La2SnSb4 (space group P-4m2) | r²SCAN+rVV10 | mean Bader effective charge Q$_B$ of La 1.49 e | mean Bader effective charge Q$_B$ of Sn 0.20 e | mean Bader effective charge Q$_B$ of Sb -0.79 e
strontium platinum germanide (SrPtGe) (space group P2$_1$3) | r²SCAN | interband imaginary permittivity ε″ at 0.5 eV 18 | interband imaginary permittivity ε″ at 0.75 eV 27 | interband imaginary permittivity ε″ at 1 eV 27 | interband imaginary permittivity ε″ at 1.25 eV 22 | interband imaginary permittivity ε″ at 1.5 eV 17 | interband imaginary permittivity ε″ at 2 eV 17
CuInGa intermetallic (space group Pmmm) | r²SCAN | ρλ figure of merit along the worst transport axis 13.4 ×10⁻¹⁶ Ω m²
BaOsGa3 (space group Pm-3m) | r²SCAN | ε′(633 nm) 14 | absorptive part ε$_2$ of the complex permittivity for 633 nm light 7.0
calcium copper selenite (space group C2/c) | r²SCAN shifted to the HSE06 gap | principal refractive index at 589 nm (37° from a) 1.74 | refractive index n for 589 nm light polarised at 36° to the c axis 1.92 | b-axis refractive index at 589 nm 1.96
strontium tin selenide (Sr$_2$SnSe$_4$) (space group P2$_1$/c) | r²SCAN+rVV10 | average volume per atom 29.4 Å³ per atom
Mg$_5$Rh$_4$Bi intermetallic (space group P4/mmm) | r²SCAN | volume-specific absorption cross-section σ$_{abs}$/V of a small sphere in H₂O (400–700 nm) 24 μm²/μm³ | volume-specific absorption cross-section σ$_{abs}$/V of a small sphere in H₂O (700–1350 nm) 4.1 μm²/μm³
BaAg$_2$GeTe$_3$S (space group P1) | r²SCAN + SOC | valence-band spin splitting Δ$_v$ 61 meV | valence-band spin-splitting coefficient α 0.67 eV Å | spin-splitting energy ΔE (CB) 38 meV | coefficient α of the linear-in-k spin splitting in the conduction band 0.68 eV Å
K2Cu2MgCl6 (space group C2/m) | r²SCAN + SOC | r2SCAN gap with SOC 2.40 eV
C$_{14}$H$_6$Dy$_2$K$_2$O$_{18}$ (space group P-1) | r²SCAN+rVV10 | Bader volume averaged over K sites 20.7 Å^3 | Bader volume averaged over Dy sites 12.8 Å^3 | Bader volume averaged over H sites 3.3 Å^3 | Bader volume averaged over C sites 6.6 Å^3 | Bader volume averaged over O sites 16.0 Å^3
Sr$_{10}$O(PO$_4$)$_6$ (space group P3) | r²SCAN + SOC | r2SCAN gap with SOC 3.25 eV
CrAgAu6 (space group P4/mmm) | r²SCAN | net magnetic moment μ 0.56 μB/atom
Zr$_3$Sn intermetallic (space group Pmmn) | r²SCAN | plasma frequency 2.81 eV | r.m.s. Fermi speed 3.02 ×10⁵ m/s | product of resistivity and mean free path 20.3 ×10⁻¹⁶ Ω m² | smallest principal plasma frequency 2.64 eV | maximum plasma frequency 3.10 eV | ρ × λ (best axis) 17.6 ×10⁻¹⁶ Ω m²
copper scandium tin sulfide (CuScSnS$_3$) (space group Cmc2$_1$) | r²SCAN | stiffness coefficient c$_{44}$ 20.1 GPa | stiffness coefficient c$_{55}$ 23.2 GPa | stiffness coefficient c$_{66}$ 44.9 GPa
C$_{10}$H$_8$Cl$_3$N$_3$OS (space group P-1) | HSE06 | calculated energy band gap 2.24 eV
C$_{10}$H$_{10}$MnN$_8$O$_6$ (space group P-1) | r²SCAN+rVV10 | average spin moment per Mn atom including induced moments 5 μ_B
lanthanum magnesium phosphide (LaMg$_3$P$_3$) (space group P6$_3$/mmc) | r²SCAN | electron eff. mass (ab plane) 0.41 m_0 | m$_e$*[001] 1.2 m_0
C14H12Cl6Si2 (space group P-1) | r²SCAN+rVV10 | Bader volume averaged over Si sites 4.6 Å^3 | Bader volume averaged over C sites 11.1 Å^3 | Bader volume averaged over H sites 6.7 Å^3 | Bader volume averaged over Cl sites 32.1 Å^3
K$_2$Ni(C$_4$O$_2$S$_2$)$_2$·2H$_2$O (space group P2$_1$/c) | r²SCAN+rVV10 | mean Bader effective charge Q$_B$ of K 0.89 e | mean Bader effective charge Q$_B$ of Ni 0.58 e | mean Bader effective charge Q$_B$ of H 0.59 e | mean Bader effective charge Q$_B$ of C 0.35 e | mean Bader effective charge Q$_B$ of O -1.23 e | mean Bader effective charge Q$_B$ of S -0.03 e
barium manganese phosphide (Ba$_4$MnP$_4$) (space group P4$_2$/nmc) | r²SCAN+rVV10 | ΔH$_f$ -1.09 eV/atom
β-MnS (space group F-43m) | r²SCAN | electron density-of-states effective mass 1.1 m_0 | conduction band effective density of states N$_c$ at 300 K 3.1e+19 cm^-3 | spacing of the two lowest conduction bands in the spin channel of the CBM 0.60 eV | hole mass 3.9 m_0 | hole DOS mass m$_{dh}$ 8.9 m_0 | effective valence band density of states (300 K) 6.7e+20 cm^-3
NaTl-type LiIn | r²SCAN | 5s orbital population per In atom (occupied states) 1.1 | mean energy of the filled indium 5s states measured from the Fermi level -6.75 eV | 5p orbital population per In atom (occupied states) 2.6 | mean energy of the filled indium 5p states measured from the Fermi level -3.40 eV
YAu$_7$Al$_5$ intermetallic (space group Imm2) | r²SCAN | average volume per atom 17.4 Å³ per atom
platinum phosphide (Pt$_5$P$_2$) (space group C2/c) | r²SCAN | Bader volume averaged over Pt sites 16.9 Å^3 | Bader volume averaged over P sites 11.8 Å^3
gadolinium calcium oxyborate (space group Cm) | r²SCAN | separation of the two highest valence bands in the VBM spin channel 0.01 eV
strontium tantalum oxide (SrTaO$_3$) (space group Pnma) | r²SCAN | stiffness coefficient c$_{11}$ 268 GPa | stiffness coefficient c$_{12}$ 125 GPa | stiffness coefficient c$_{13}$ 141 GPa | stiffness coefficient c$_{22}$ 309 GPa | stiffness coefficient c$_{23}$ 134 GPa | stiffness coefficient c$_{33}$ 262 GPa
RbSbB$_2$O$_6$ (space group Pmn2$_1$) | r²SCAN + SOC | valence-band spin splitting Δ$_v$ 10 meV | valence-band spin-splitting coefficient α 0.07 eV Å | spin-splitting energy ΔE (CB) 0.00 meV
Zn$_5$GaAl$_2$ intermetallic (space group Immm) | r²SCAN | Zn-3d N(E$_F$) per eV per Zn atom 0.011 | Ga-4s N(E$_F$) per eV per Ga atom 0.15 | Ga-4p N(E$_F$) per eV per Ga atom 0.24 | Al-3p N(E$_F$) per eV per Al atom 0.33
iron palladium antimonide (FePdSb$_4$) (space group P2/m) | r²SCAN | Fe-3d N(E$_F$) per eV per Fe atom 0.44 | Pd-4d N(E$_F$) per eV per Pd atom 0.097 | Sb-5s N(E$_F$) per eV per Sb atom 0.023 | Sb-5p N(E$_F$) per eV per Sb atom 0.16
C$_{12}$H$_{14}$BiBr$_5$N$_2$ (space group P2$_1$/c) | r²SCAN+rVV10 | mean Bader effective charge Q$_B$ of N -1.35 e | mean Bader effective charge Q$_B$ of H 0.12 e | mean Bader effective charge Q$_B$ of Bi 1.54 e | mean Bader effective charge Q$_B$ of C 0.22 e | mean Bader effective charge Q$_B$ of Br -0.63 e
barium carbide (BaC$_6$) (space group P6$_3$/mmc) | r²SCAN | plasma frequency 5.74 eV | r.m.s. Fermi speed 8.45 ×10⁵ m/s | product of resistivity and mean free path 13.0 ×10⁻¹⁶ Ω m² | smallest principal plasma frequency 3.14 eV | maximum plasma frequency 6.68 eV | ρ × λ (best axis) 9.72 ×10⁻¹⁶ Ω m²
Sc$_2$TiAl$_3$ intermetallic (space group Imma) | r²SCAN | mean Bader effective charge Q$_B$ of Sc 1.26 e | mean Bader effective charge Q$_B$ of Ti 0.76 e | mean Bader effective charge Q$_B$ of Al -1.09 e